DFT results

hybrid DFT (HSE06) run on CoAsS [Pmn21], Se substituting for S, 1 in 8 finished: near-Fermi-level density of states (DOS, window half-width ≈ 0.4 eV) = 0.010 states/eV per atom
r2SCAN+SOC run on Sc2SnZn2 [P4/mbm] finished: near-Fermi-level density of states (DOS, window half-width ≈ 0.4 eV) = 0.454 states/eV per atom
DFT (r2SCAN) run on AuPt5Zn2 [Pbam], neutral Au-on-Pt antisite defect (Au_Pt) (site 1 of 3), supercell size: 32 atoms finished: near-Fermi-level density of states (DOS, window half-width ≈ 0.4 eV) = 0.686 states/eV per atom
hybrid DFT (HSE06) run on Fe3Ge2Mn3 [P-6m2] finished: near-Fermi-level density of states (DOS, window half-width ≈ 0.4 eV) = 0.341 states/eV per atom, spin polarization near the Fermi level = -26.75 %, maximum site-projected spin moment = 3.912 μ_B
r2SCAN+rVV10 run on NiCu2Al3 [P4/mmm], Co substituting for Cu, 1 in 8 finished: near-Fermi-level density of states (DOS, window half-width ≈ 0.4 eV) = 0.258 states/eV per atom
rVV10 run on NbSe2Te2Zr [P2/m] finished: near-Fermi-level density of states (DOS, window half-width ≈ 0.4 eV) = 0.578 states/eV per atom
r2SCAN+SOC run on Y2Zn6Ge3 [P31m], neutral Ge vacancy, 33-atom cell finished: near-Fermi-level density of states (DOS, window half-width ≈ 0.4 eV) = 0.243 states/eV per atom
DFT (r2SCAN) run on Ga8NiPt5Sr2 [Cm], middle dopant–dopant configuration finished: near-Fermi-level density of states (DOS, window half-width ≈ 0.4 eV) = 0.415 states/eV per atom
DFT (LDA) run on Cd4SnS3Te2 [Cm], neutral Te vacancy (next to 3 Cd and 3 Sn), 30-atom cell finished: near-Fermi-level density of states (DOS, window half-width ≈ 0.4 eV) = 0.179 states/eV per atom
N12 run on Sr2AgZn [P4/mmm], neutral Ag interstitial, 32-atom cell finished: near-Fermi-level density of states (DOS, window half-width ≈ 0.4 eV) = 0.694 states/eV per atom
v2-sregTM run on IrAl3 [P63/mmc], Pd substituting for Ir, 5.56% Pd finished: near-Fermi-level density of states (DOS, window half-width ≈ 0.4 eV) = 0.225 states/eV per atom
r2SCAN+rVV10 run on CaCoMnGe2 [I-4m2], neutral Co vacancy, 25-atom cell (remark: doubtful: the cells may be in different spin or electronic states, so their differences needn't come from the stated change) finished: near-Fermi-level density of states (DOS, window half-width ≈ 0.4 eV) = 0.548 states/eV per atom, spin polarization near the Fermi level = 2.37 %, M_tot per cell = 20.13 μ_B
DFT-PBEsol run on Ag2MgSc4Zn [R-3m], In-on-Mg substitution (In_Mg), substituted fraction x = 1/4 finished: near-Fermi-level density of states (DOS, window half-width ≈ 0.4 eV) = 1.030 states/eV per atom
r2SCAN+rVV10 run on MoNb3 [Fm-3m], vanadium-on-Mo substitution, substituted fraction x = 1/8 finished: near-Fermi-level density of states (DOS, window half-width ≈ 0.4 eV) = 1.103 states/eV per atom
DFT (r2SCAN) run on Ba2CuN2 [I4/mmm], Rb-on-Ba substitution (Rb_Ba), substituted fraction x = 1/10 finished: near-Fermi-level density of states (DOS, window half-width ≈ 0.4 eV) = 0.614 states/eV per atom
r2SCAN+SOC run on NbIr2Rh [P4/mmm], neutral C interstitial, 32-atom cell finished: near-Fermi-level density of states (DOS, window half-width ≈ 0.4 eV) = 0.447 states/eV per atom
DFT (r2SCAN) run on ZrNiSi [Imm2], neutral C interstitial, 24-atom cell finished: near-Fermi-level density of states (DOS, window half-width ≈ 0.4 eV) = 0.504 states/eV per atom
DFT (r2SCAN) run on Ag4Se5Te [I4/m], Cl-on-Se substitution (Cl_Se) (next to 5 Ag and 1 Te), substituted fraction x = 1/15 finished: near-Fermi-level density of states (DOS, window half-width ≈ 0.4 eV) = 0.430 states/eV per atom
MS0 run on TiCr2 [Fd-3m], Sc substituting for Ti, 1 in 8 finished: near-Fermi-level density of states (DOS, window half-width ≈ 0.4 eV) = 0.713 states/eV per atom
DFT (LDA) run on Ba3Ga5 [P63/mmc], La substituting for Ba (18-fold site), 1 in 12 finished: near-Fermi-level density of states (DOS, window half-width ≈ 0.4 eV) = 0.487 states/eV per atom
DFT-PBEsol run on Fe11Si5 [Pm-3m], Os substituting for Fe (next to 3 Fe and 5 Si), 1 in 22 finished: near-Fermi-level density of states (DOS, window half-width ≈ 0.4 eV) = 0.764 states/eV per atom, spin polarization near the Fermi level = 35.86 %, M_tot per cell = 24.38 μ_B, maximum site-projected spin moment = 2.574 μ_B
optB86b-vdW run on Al2MoW5 [P-4m2], neutral Mo vacancy (V_Mo), supercell size: 32 atoms finished: near-Fermi-level density of states (DOS, window half-width ≈ 0.4 eV) = 0.480 states/eV per atom
rVV10 run on CuNbSe2 [P6_3mc], neutral Nb vacancy (V_Nb), supercell size: 32 atoms finished: near-Fermi-level density of states (DOS, window half-width ≈ 0.4 eV) = 0.292 states/eV per atom
optPBE-vdW run on TiTa2NbC4 [P4mm], Mo substituting for Ta (site 1 of 2), 1 in 8 finished: near-Fermi-level density of states (DOS, window half-width ≈ 0.4 eV) = 0.339 states/eV per atom
DFT (r2SCAN) run on HfMg3Ni3Zr2 [Amm2] finished: near-Fermi-level density of states (DOS, window half-width ≈ 0.4 eV) = 0.794 states/eV per atom, mixing energy relative to MgZrNi and MgHfNi in the P-62m structure = 0.075 meV/atom
BEEF-vdW run on CaMg8Pd4 [C2/m] finished: near-Fermi-level density of states (DOS, window half-width ≈ 0.4 eV) = 0.417 states/eV per atom
DFT (r2SCAN) run on AuNi5Se8 [I-4m2], Bi-on-Se substitution (Bi_Se) (next to 1 Au and 3 Ni), substituted fraction x = 1/16 finished: near-Fermi-level density of states (DOS, window half-width ≈ 0.4 eV) = 0.578 states/eV per atom
DFT (LDA) run on ScHfMo4 [F-43m], neutral Mo-on-Hf antisite, 24-atom cell finished: near-Fermi-level density of states (DOS, window half-width ≈ 0.4 eV) = 0.730 states/eV per atom
DFT (r2SCAN) run on Al2GaGeRhSc3Sn [Pm] finished: near-Fermi-level density of states (DOS, window half-width ≈ 0.4 eV) = 0.340 states/eV per atom, shear modulus (VRH average) = 68.82 GPa, Hill-averaged Young's modulus = 168.7 GPa, mixing energy relative to Sc3RhGaAl2Ge2 and Sc3RhGaAl2Sn2 in the Amm2 structure = 9.566 meV/atom, Poisson's ratio (Voigt–Reuss–Hill average) = 0.225, longitudinal sound speed in the polycrystalline material = 5.902 km s⁻¹
hybrid DFT (HSE06) run on PdSiTi [P-62m], Mn-on-Ti substitution (Mn_Ti), substituted fraction x = 1/9 finished: near-Fermi-level density of states (DOS, window half-width ≈ 0.4 eV) = 0.368 states/eV per atom, spin polarization near the Fermi level = 6.61 %, M_tot per cell = 2.342 μ_B, maximum site-projected spin moment = 4.310 μ_B
mBEEF run on TaMo3Se6Te2 [Cm], neutral Te vacancy (next to 1 Mo and 2 Ta), 24-atom cell (remark: doubtful: the average over energy may be far from the value at the Fermi level itself, and can even change the other way) finished: near-Fermi-level density of states (DOS, window half-width ≈ 0.4 eV) = 0.177 states/eV per atom
N12 run on RhSn2 [I4/mcm], Pd-on-Rh substitution (Pd_Rh), substituted fraction x = 1/8 finished: near-Fermi-level density of states (DOS, window half-width ≈ 0.4 eV) = 0.382 states/eV per atom